- Ca3Ga4Al2 (C2/m), neutral Ca vacancy (12-fold site), 27-atom cell: r2SCAN average outward breathing displacement of the defect's nearest neighbours 0.059 angstrom, greatest distance moved by any host atom 0.112 angstrom
- La4N2O (R-3m), (11-20) surface, 9.1 Å film: vdW-DF-cx (remark: doubtful: it includes the strain energy of another functional's geometry) surface energy per unit area 1.34 J/m2
- NiAsS (nickel sulfarsenide) (#198), neutral antisite S on the As sublattice, 24-atom cell, μi = μi(pure element): rVV10 (remark: doubtful: it includes the strain energy of another functional's geometry) E_form -0.01 eV
- LaZnPO (P4/nmm): r2SCAN computed minimum direct band gap 0.911 eV; vs experiment: band gap 1.5 eV (approximate)
- MnCo4In (#216), neutral vacant In site, supercell size: 24 atoms: vdW-DF-cx (remark: doubtful) total magnetic moment per cell 38.58 μ_B
- PoBiBr (#156), atomically thin sheet, 1 layer thick: r²SCAN+D3(BJ) (remark: doubtful) ionization potential (IP) 5.52 eV
- MgAl2B6 (#191): MS-B86bl N(E) within ~0.2 eV of EF 0.088 states/eV per atom
- PtIn2 (#225), Pt-site vanadium, sublattice concentration 1/8: r²SCAN+D3(BJ)-ATM ΔE_sub 3.07 eV
- MoPt2Ag (#123): r2SCAN a-axis length 2.798 angstrom, cell length c 8.006 angstrom, ρ 15.73 g/cm³, average nearest-neighbor distance ⟨dNN⟩ 2.739 angstrom, smallest interatomic separation 2.719 angstrom
- CaZnAsH(11-20) (#166), 10.2 Å thick: HSE06 E_vac − E_CBM 2.71 eV
- WAs2 (tungsten diarsenide) (#12), As-site Br (6-fold site), sublattice concentration 1/24: LDA N(E) within ~0.4 eV of EF 0.470 states/eV per atom
- Fe5Co3PdNi (#99): PBEsol+DMFT max. long-lived d moment (PM state) 2.462 μ_B, maximum instantaneous local moment of a d shell 2.722 μ_B
- Nb2Cu, (001) film, about 9 Å thick: PBEsol+SOC electron work function 3.75 eV
- In6Ga2N5As3 (#156): BEEF-vdW N(E) within ~0.4 eV of EF 0.112 states/eV per atom
- Pd5Ag3(110) (#69), 11.4 Å thick: PBEsol computed band gap 0.00 eV
- LaCoBC(001) (#129), 7.7 Å thick: r2SCAN (remark: doubtful) spin polarisation in the vicinity of the Fermi level -67.07 %